compound & space group & system & method & remark & result \\
\hline
alpha-quartz SiO2 & P3221 & C on Si's site next to Ge on Si's site, net spin 1 μB at charge -1 and 0 μB at charge -2 & DD-r2SCAN & one charge is never the lowest (negative U); the same atoms are lower as another defect; such values missed their lab check & Franck–Condon shift d$_{FC}$ in charge state -1, from the geometry of charge state -2 2.01 eV; dimensionless Huang–Rhys coupling constant S for the defect relaxing in charge state -1 from its charge -2 geometry 67; effective harmonic phonon energy of the q = -1 potential energy curve in the -1/-2 configuration coordinate diagram 26 meV; Franck–Condon shift d$_{FC}$ in charge state -2, from the geometry of charge state -1 2.09 eV; dimensionless Huang–Rhys coupling constant S for the defect relaxing in charge state -2 from its charge -1 geometry 76; effective harmonic phonon energy of the q = -2 potential energy curve in the -1/-2 configuration coordinate diagram 24 meV \\
wurtzite GaN & P63mc & Mn on Ga's site next to a vacancy of N, net spin 5 μB at charge 0 and 4 μB at charge -1 & DFT-HSE06 & such values missed their lab check & Franck–Condon shift d$_{FC}$ in charge state 0, from the geometry of charge state -1 0.73 eV; dimensionless Huang–Rhys coupling constant S for the defect relaxing in charge state 0 from its charge -1 geometry 26; effective harmonic phonon energy of the q = 0 potential energy curve in the 0/-1 configuration coordinate diagram 24 meV; Franck–Condon shift d$_{FC}$ in charge state -1, from the geometry of charge state 0 0.70 eV; dimensionless Huang–Rhys coupling constant S for the defect relaxing in charge state -1 from its charge 0 geometry 23; effective harmonic phonon energy of the q = -1 potential energy curve in the 0/-1 configuration coordinate diagram 26 meV \\
monoclinic hafnium(IV) oxide & P2$_1$/c & Hf-site Si complexed with Hf-site W (SiHf–WHf), spin state with total moment 1 μB for defect charge +1 and 2 μB for defect charge 0, metastable form of the defect at charge +1 & HISS & such values missed their lab check & Franck–Condon shift d$_{FC}$ in charge state +1, from the geometry of charge state 0 0.98 eV; dimensionless Huang–Rhys coupling constant S for the defect relaxing in charge state +1 from its charge 0 geometry 18; effective harmonic phonon energy of the q = +1 potential energy curve in the +1/0 configuration coordinate diagram 48 meV; Franck–Condon shift d$_{FC}$ in charge state 0, from the geometry of charge state +1 1.01 eV; dimensionless Huang–Rhys coupling constant S for the defect relaxing in charge state 0 from its charge +1 geometry 19; effective harmonic phonon energy of the q = 0 potential energy curve in the +1/0 configuration coordinate diagram 47 meV \\
4H-carborundum & - & Si-site In (InSi), Si_h site, net magnetic moment 1 μB when the charge is 0 and 0 μB when it is -1 & DFT-r2SCAN & from an extrapolated curve; such values missed their lab check & Franck–Condon shift d$_{FC}$ in charge state 0, from the geometry of charge state -1 0.13 eV; dimensionless Huang–Rhys coupling constant S for the defect relaxing in charge state 0 from its charge -1 geometry 1.5 \\
monoclinic zirconium(IV) oxide & P2$_1$/c & O-site Cl (ClO), O site in a shell of 3 Zr, mean radius 2.09 Å, charge states +2 and +1 with net moments of 1 μB and 0 μB respectively & HISS & one charge is never the lowest (negative U); from an extrapolated curve; such values missed their lab check & Franck–Condon shift d$_{FC}$ in charge state +2, from the geometry of charge state +1 1.39 eV; dimensionless Huang–Rhys coupling constant S for the defect relaxing in charge state +2 from its charge +1 geometry 41 \\
diamond cubic elemental silicon & - & substitutional Au atom complexed with vanadium in an interstitial position, total spin moment of 2 μB in the 0 charge state and 3 μB in the -1 charge state & DD-r2SCAN & such values missed their lab check & Franck–Condon shift d$_{FC}$ in charge state 0, from the geometry of charge state -1 0.07 eV; dimensionless Huang–Rhys coupling constant S for the defect relaxing in charge state 0 from its charge -1 geometry 3.3; effective harmonic phonon energy of the q = 0 potential energy curve in the 0/-1 configuration coordinate diagram 22 meV; Franck–Condon shift d$_{FC}$ in charge state -1, from the geometry of charge state 0 0.09 eV; dimensionless Huang–Rhys coupling constant S for the defect relaxing in charge state -1 from its charge 0 geometry 3.9; effective harmonic phonon energy of the q = -1 potential energy curve in the 0/-1 configuration coordinate diagram 24 meV \\
alpha-aluminum(III) oxide & R$\bar{3}$c & oxygen divacancy (VO–VO), total spin moment of 1 μB in the +3 charge state and 0 μB in the +2 charge state & DFT-r2SCAN & one charge is never the lowest (negative U); a lower electronic state was found; the pair isn't bound at some charges; such values missed their lab check & Franck–Condon shift d$_{FC}$ in charge state +3, from the geometry of charge state +2 1.32 eV; dimensionless Huang–Rhys coupling constant S for the defect relaxing in charge state +3 from its charge +2 geometry 23; effective harmonic phonon energy of the q = +3 potential energy curve in the +3/+2 configuration coordinate diagram 49 meV; Franck–Condon shift d$_{FC}$ in charge state +2, from the geometry of charge state +3 1.32 eV; dimensionless Huang–Rhys coupling constant S for the defect relaxing in charge state +2 from its charge +3 geometry 21; effective harmonic phonon energy of the q = +2 potential energy curve in the +3/+2 configuration coordinate diagram 52 meV \\
sinoite (disilicon dinitride oxide) & - & Si-site Ni (NiSi), total spin moment of 5 μB in the +1 charge state and 4 μB in the 0 charge state & DD-r2SCAN & the spin is unsure; such values missed their lab check & Franck–Condon shift d$_{FC}$ in charge state +1, from the geometry of charge state 0 0.92 eV; dimensionless Huang–Rhys coupling constant S for the defect relaxing in charge state +1 from its charge 0 geometry 17; effective harmonic phonon energy of the q = +1 potential energy curve in the +1/0 configuration coordinate diagram 45 meV; Franck–Condon shift d$_{FC}$ in charge state 0, from the geometry of charge state +1 1.09 eV; dimensionless Huang–Rhys coupling constant S for the defect relaxing in charge state 0 from its charge +1 geometry 18; effective harmonic phonon energy of the q = 0 potential energy curve in the +1/0 configuration coordinate diagram 52 meV \\
wurtzite aluminium nitride & P6$_3$mc & Al-site Ca complexed with the Al vacancy (CaAl–VAl), spin state with total moment 2 μB for defect charge -2 and 1 μB for defect charge -3, metastable form of the defect at charge -2 & DFT-HSE06 & the pair isn't bound at some charges; such values missed their lab check & Franck–Condon shift d$_{FC}$ in charge state -2, from the geometry of charge state -3 0.64 eV; dimensionless Huang–Rhys coupling constant S for the defect relaxing in charge state -2 from its charge -3 geometry 10; effective harmonic phonon energy of the q = -2 potential energy curve in the -2/-3 configuration coordinate diagram 52 meV; Franck–Condon shift d$_{FC}$ in charge state -3, from the geometry of charge state -2 0.78 eV; dimensionless Huang–Rhys coupling constant S for the defect relaxing in charge state -3 from its charge -2 geometry 12; effective harmonic phonon energy of the q = -3 potential energy curve in the -2/-3 configuration coordinate diagram 56 meV \\
cubic Y2O3 & Ia-3 & N on O's site, net spin 1 μB at charge +4 and 2 μB at charge +3, in a metastable form at charge +3 & DFT-r2SCAN & it has rearranged away from the named sites; one charge is never the lowest (negative U); a lower electronic state was found; such values missed their lab check & Franck–Condon shift d$_{FC}$ in charge state +4, from the geometry of charge state +3 0.99 eV; dimensionless Huang–Rhys coupling constant S for the defect relaxing in charge state +4 from its charge +3 geometry 29; effective harmonic phonon energy of the q = +4 potential energy curve in the +4/+3 configuration coordinate diagram 28 meV; Franck–Condon shift d$_{FC}$ in charge state +3, from the geometry of charge state +4 1.02 eV; dimensionless Huang–Rhys coupling constant S for the defect relaxing in charge state +3 from its charge +4 geometry 29; effective harmonic phonon energy of the q = +3 potential energy curve in the +4/+3 configuration coordinate diagram 29 meV \\
wurtzite zinc monoxide & P6$_3$mc & O-site Te (TeO), spin state with total moment 0 μB for defect charge +4 and 1 μB for defect charge +3, metastable form of the defect at charge +3 & DFT-HSE06 & the same atoms are lower as another defect; a lower electronic state was found; one charge is never the lowest (negative U); an unsure charge correction; such values missed their lab check & Franck–Condon shift d$_{FC}$ in charge state +4, from the geometry of charge state +3 1.81 eV; Franck–Condon shift d$_{FC}$ in charge state +3, from the geometry of charge state +4 1.25 eV \\
monoclinic gallium sesquioxide & - & Ga-site As (AsGa), Ga site in a shell of 4 O, mean radius 1.84 Å, charge states +2 and +1 with net moments of 0 μB and 1 μB respectively & HISS & one charge is never the lowest (negative U); from an extrapolated curve; such values missed their lab check & Franck–Condon shift d$_{FC}$ in charge state +1, from the geometry of charge state +2 2.31 eV; dimensionless Huang–Rhys coupling constant S for the defect relaxing in charge state +1 from its charge +2 geometry 47 \\